compound; system; method; remark; result
rearranged form of amorphous SiO2 with F; one impact of a neutral 50 eV Ar atom, incident along the normal, aimed at a point 0.1 Å from the middle of the widest gap between the top atoms, on a line that passes 1.84 Å from F 0.5 Å below the top and 1.56 Å from O 1.2 Å below the top, slab at 0 K, depths below the host's highest atom, negative above it; r2SCAN molecular dynamics; "one trajectory, not a mean; a learned potential made the glass"; projectile nearest-neighbour distance after 254.1 fs 2.36 Å
Si(100)-(2×1), with one Cl on each dimer atom; one impact of a neutral 25 eV Ar atom, incident along the normal, on a line that passes 0.51 Å from Cl 1.9 Å above the top and 0.27 Å from Si at the top, slab at 0 K, depths below the host's highest atom, negative above it; r2SCAN molecular dynamics; one trajectory, not a mean; "projectile nearest-neighbour distance after 1.2 fs 3.66 Å; projectile nearest-neighbour distance after 7.1 fs 3.01 Å; projectile nearest-neighbour distance after 13.1 fs 2.38 Å; projectile nearest-neighbour distance after 19.4 fs 1.82 Å; projectile nearest-neighbour distance after 24.1 fs 1.64 Å; projectile nearest-neighbour distance after 29.8 fs 1.85 Å"